First-principles data

crystal	theory	Si–N distance in the transition state, breaking bond [Å]	magnitude of the imaginary vibrational wavenumber at the saddle point, slab kept rigid [cm⁻¹]	net QTAIM charge on the adsorbate in the transition state [e]	ZPE(TS) − ZPE(reactant state) [eV]
reaction Si(CH3)(N(CH3)2)* → N(CH3)2* + SiCH3* on W(110)	rev-vdW-DF2	2.54	195	-0.49	-0.05